β-Ga2O3 (space group C2/m), Zn on Ga's site next to Zr on Ga's site, charge +1, spin 1/2, on the Ga site with 4 O at a mean 1.84 Å and the Ga site with 6 O at a mean 2.00 Å, about C1 symmetry, nucleus: Ga with 6 O at 1.92 to 2.06 Å, 2.02 Å from the atom with the most spin; HSE06 hybrid DFT (remark: the isotropic part lacks core polarization); ⁶⁹Ga principal hyperfine coupling constant (smallest in magnitude): -48.1 MHz; ⁶⁹Ga A-tensor eigenvalue of intermediate magnitude: -48.2 MHz; ⁶⁹Ga A-tensor eigenvalue of largest magnitude: -48.6 MHz
α-GaN, In at the Ga position adjacent to Mn at the Ga position (InGa–MnGa), charge +2, spin 1, about C1 symmetry, nucleus: Ga with 4 N at 1.92 to 2.05 Å, 3.19 Å from the atom with the most spin; HSE06 hybrid DFT (remark: the isotropic part lacks core polarization); ⁶⁹Ga principal hyperfine coupling constant (smallest in magnitude): 23.9 MHz; ⁶⁹Ga A-tensor eigenvalue of intermediate magnitude: 24.0 MHz; ⁶⁹Ga A-tensor eigenvalue of largest magnitude: 29.8 MHz